Simulation summary

formula  space group  system  functional  remark  mh* (harmonic average over directions) [m0]
Al2AsSbO8  P222  -  PBE+D3(BJ)  doubtful  5.545
GaIn₄P₄As  Cm, monoclinic  +2% equibiaxial strain in (001), other strain components zero  PBEsol  doubtful: the gap is so narrow that the bands may be inverted  0.062